DFT results

| compound | functional | G_VRH [GPa] | Hill Young's modulus E_H [GPa] | elastic constant C11 [GPa] | elastic constant C12 [GPa] | elastic constant C44 [GPa] | Hill-averaged Poisson ratio |
|---|---|---|---|---|---|---|---|
| Cr3Si-type Ti3Hg | PET-OMAD-S (machine-learned potential) | 73.16 | 183.4 | 238.0 | 66.85 | 65.88 | 0.253 |